DFT results

Task: estimate the LAK on r²SCAN geometries result for an In atom (bonded to 5 O; 3.58 Å from the defect) at an O vacancy holding one H (charge -1; as H on metal; the missing O was bonded to 2 In and 1 Ga; nearest metals In at 1.8 Å, Ga at 2.1 Å, In at 2.4 Å, In at 3.5 Å and Ga at 3.5 Å) in amorphous InGaZnO4 (cooled at 270 K/ps) (remark: such values missed their lab check, which had only other elements; a learned potential made the glass; it may ionize in a larger cell; metals trap two of the electrons, and in HSE06 such forms are almost never as stable as charge +1).
Answer: quadrupole coupling C_Q of ¹¹⁵In 209 MHz